[WC] ordered Ge0.8Si0.2C (space group Cm) (remark: doubtful: it includes the strain energy of another functional's geometry): E_f = 0.58 eV per atom